Task: estimate the r2SCAN on HSE06 geometries result for the complex formed by a Hf-site vacancy and a W-for-Hf substitution in m-HfO<sub>2</sub> (charge -3, spin 1/2, about C1 symmetry, nucleus: Hf with 7 O at 2.04 to 2.23 Å, 3.44 Å from the atom with the most spin).
Answer: net spin on the atom (in its Voronoi cell) 0.007 electrons

Q: What does DFT-PBEsol give for the band of the Si-O stretch of OH bonded to Hf and Si (one mode per cell) at the reacting site after the step Hf-O-H* + ZrCl4 → Hf-O-ZrCl3* + HCl (earlier: HfCl4 binds at O-H and loses Cl as HCl, then H2O replaces the grafted group's Cl with OH, releasing HCl (three times)) on (101) surface of α-cristobalite SiO<sub>2</sub> with 4.9 Q³ silanols/nm² (computational cell 1.6 nm² in area) (remark: the product may have lower forms)?
A: The mean length of the stretching bonds is 1.694 Å.